Calculated properties

crystal	space group	system	functional	remark	result
amorphous Ga-Zn-O with Ga:Zn = 1:5	-	Ga atom (neighbours O at 1.82, 1.82, 1.83 and 1.93 Å; nearest metal Zn at 3.04 Å; 2.48 Å from the defect) at interstitial H (charge +1; as a hydroxyl; nearest metals Ga at 2.5 Å, Zn at 2.6 Å, Zn at 2.9 Å, Zn at 2.9 Å and Zn at 3.0 Å)	HSE06 on r2SCAN geometries	such values missed their lab check; a learned potential made the glass	quadrupole coupling C_Q of ⁷¹Ga 19.3 MHz; field-gradient asymmetry η 0.74
H segregated to the coincidence interface between Cu(111) and Mo(110)	-	one solute atom per 1.11 nm², matched at 10:8 surface cells, rotated by 5.3°, Mo strained by 0.3% and -1.7%	RPBE	not checked against measurements; an idealized interface, with no sites tried inside the Mo	segregation energy from an interstitial site in bulk Cu (negative if bound) (most stable site) -0.45 eV
RuTi	Pm-3m	Cd on Ru's site, rich limits set by the pure elements or spontaneous vacancies, ignoring other compounds	PBEsol on r2SCAN geometries	not checked against measurements	solution energy (Ru-rich, Cd from bulk Cd) 2.45 eV; solution energy (Ti-rich, Cd from bulk Cd) 0.94 eV
AlTi	P4/mmm, tetragonal	free-standing [110] nanowire (d = 1.14 nm), indices of the four-atom cell, 18 atoms per repeat, as Al9Ti9	PBEsol on rescaled r2SCAN geometries	-	largest atomic magnetic moment 1.05 μB; lowest atomic magnetic moment (negative if opposed to the largest) -0.47 μB; net sum of the atomic magnetic moments (per 18-atom cell) 2.47 μB
hydroxylated α-Al2O3(0001), with 15.3 bridging OH per nm²	-	band of the Al-O stretch of OH bonded to two Al and Hf (mixed with the Al-O stretch of OH bonded to two Al; one mode per cell) at the reacting site after the step O-H* + O-Hf(OH)3* → (O)2Hf(OH)2* + H2O (earlier: HfCl4 binds at O-H and loses Cl as HCl, then H2O replaces the grafted group's Cl with OH, releasing HCl (three times)), 1.4 nm² cell	r2SCAN+rVV10	such values missed their lab check in r2SCAN+rVV10; the product may have lower forms; less sure, as it couples to atoms that were held	harmonic wavenumber 657 cm-1
SiO2 (amorphous, surface OH: 4.1 nm⁻²)	-	band of the twist of CH2 bonded to two C (mixed with the twist of CH2 bonded to C and N; the higher in wavenumber of 2 such; one mode per cell) at the reacting site after the step O-H* + SiMe3(NC4H8) → O-SiMe2(NC4H8)* + CH4, 1.5 nm² cell	rev-vdW-DF2	not checked against measurements; one small patch, and a learned potential made the glass; the product may have lower forms	infrared intensity (per cell, field normal to the surface) 10 km/mol
reaction intermediate of aqueous Ti–N bond cleavage by HF in TiF3-NH2, a molecular cluster representing the oxidized surface of Ti nitride	-	3 further explicit waters, etchant at 1 mol/L, a path on which the metal first binds the new group; at this point: with the bond whole and a new group other than water on the metal	ωB97M-V/SMD//B3LYP-D4	-	Ti-N Wiberg bond order (bond to the leaving group) 0.36; intrinsic atomic orbital charge on the central Ti 1.66 e; intrinsic atomic orbital charge on the leaving N -0.79 e; Ti-O Wiberg bond order (new bond) 0.36
MoO/Mo3Si(110) (Si-terminated, Si precoverage 14.8 nm⁻²)	-	1.35 nm² cell	optB88-vdW//rev-vdW-DF2	the same calculation in rev-vdW-DF2 missed its lab check on clean surfaces; the surface itself rearranges; an adsorbed state may be short-lived; the layer has a lower arrangement that the search missed	formation energy (against Mo(s), H2O(g) and H2(g)) -0.43 eV; change in adsorption energy from the clean surface (positive if weaker) -0.24 eV